With ωB97M-V/SMD//B3LYP-D4, we obtain for the second intermediate in the aqueous cleavage of the V-O bond of VO(OH)2-OVO(OH)2 (a cluster model of V2O5) by H3PO4 (3 further explicit waters, etchant at 1 mol/L, a path on which the metal first binds the new group; at this point: with the bond whole and a new group other than water on the metal) a Wiberg bond index of the V–O bond to the leaving group of 0.39, an IAO net charge q(V) of the central atom of 1.42 e and a leaving O atom charge (IAO) of -0.78 e.

With ωB97M-V/SMD//B3LYP-D4, we obtain for the second transition state in the aqueous cleavage of the V-O bond of VO(OH)2-OVO(OH)2 (a cluster model of V2O5) by H2O2 (keeping its O-O bond) (3 further explicit waters, etchant at 1 mol/L, a path on which the metal first binds the new group; at this point: H transfer) a Wiberg bond index of the V–O bond to the leaving group of 0.47, an IAO net charge q(V) of the central atom of 1.41 e and a leaving O atom charge (IAO) of -0.76 e.

With ωB97M-V/SMD//B3LYP-D4, we obtain for the transition state in the aqueous cleavage of the V-O bond of VO(OH)2-OVO(OH)2 (a cluster model of V2O5) by OH⁻ (3 further explicit waters, etchant at 1 mol/L, hydrolysis; at this point: V-O breaks) a Wiberg bond index of the V–O bond to the leaving group of 0.11, an IAO net charge q(V) of the central atom of 1.43 e and a leaving O atom charge (IAO) of -0.74 e.

With ωB97M-V/SMD//B3LYP-D4, we obtain for the fifth transition state in the aqueous cleavage of the V-O bond of VO(OH)2-OVO(OH)2 (a cluster model of V2O5) by H2O2 (keeping its O-O bond) (3 further explicit waters, etchant at 1 mol/L, a path on which the metal first binds the new group; at this point: V-O breaks) a Wiberg bond index of the V–O bond to the leaving group of 0.06, an IAO net charge q(V) of the central atom of 1.44 e and a leaving O atom charge (IAO) of -0.81 e.